crystal, case, functional, remark, result
α-cristobalite SiO2(101) with single silanols (one OH per surface Si) at 4.9 per nm², "reaction O-MoCl3(OH)* + H2O → O-MoCl2(OH)2* + HCl (co-reactant's ligand exchange; following O-H* + MoCl5 → O-MoCl4* + HCl and then O-MoCl4* + H2O → O-MoCl3(OH)* + HCl; the grafted Mo is bonded to one O of the surface), slab model with a 1.63 nm² lateral cell", HSE06-D3(BJ)//r²SCAN+rVV10 with a CCSD(T) cluster correction, r2SCAN+rVV10 missed its lab check on barriers, "activation barrier (from the adsorbed state) 1.06 eV; transition-state energy (relative to the separated reactants) 0.01 eV; reverse barrier (from the adsorbed products) 0.29 eV; overall barrier (largest rise from any state to a later one, desorption included) 1.25 eV"
hydrogen-passivated Si0.5Ge0.5(100)-2×1 surface with a single H bonded to every dimer atom, "etch step (*Si)2Si(OH)2 + H2O(g) → (*Si)Si(OH)3 + *SiH (H2O breaking the Si-Si back bond; once the site has reacted with 1 H2O), Si site with initial bond lengths Si–O 1.64 and 1.65 Å, Si–Si 2.36 and 2.36 Å, cleavage of the 2.36 Å bond, 1.22 nm² surface cell", RPBE//r²SCAN+rVV10, r2SCAN+rVV10 missed its lab check on barriers; one random arrangement of the alloy, activation barrier (from the adsorbed state) 1.42 eV; transition-state energy (relative to the separated reactants) 1.27 eV; reverse barrier 1.64 eV
otherwise H-terminated Si(001)-(2×1) with rebonded SB steps, "reaction Br* + H* → HBr(g) (recombinative desorption) at two neighbouring rebonded atoms at a step's foot (Si-Br and Si-H), slab model with a 4.73 nm² lateral cell", r²SCAN+rVV10, this method missed its lab check on barriers; no saddle was found, activation barrier 3.25 eV
otherwise clean GaAs(110), "reaction AsH3(g) + CH3* → AsH2* + CH4(g) (exchange with a surface group; the molecule's H atom bonds to the surface group's C atom, and the rest of the molecule stays on the surface) at a surface Ga atom, a neighbouring As bears H, 1.35 nm² cell", RPBE//r²SCAN+rVV10, not checked against measurements; the barrier may be largely the molecule's release from another site, activation barrier (from the adsorbed state) 1.71 eV; transition-state energy (relative to the separated reactants) 1.65 eV; reverse barrier (from the adsorbed products) 2.03 eV